DFT results

Crystal	Space group	Case	Functional	Result
(100)-oriented BaLaS2F surface	P4/nmm	film thickness 6.3 Å	r2SCAN	mean nearest-neighbour distance 2.625 Å; slab thickness d between the centres of the outermost atoms 4.412 Å; minimum interatomic distance 2.464 Å
VNi3	Pmmn	-	MEAM (force field)	VRH shear modulus G 132.1 GPa; VRH Young's modulus 326.4 GPa; ν_VRH 0.236; polycrystalline longitudinal sound velocity 6.965 km s⁻¹; shear sound speed (polycrystalline) 4.095 km s⁻¹; elastic Debye temperature θD 590.8 K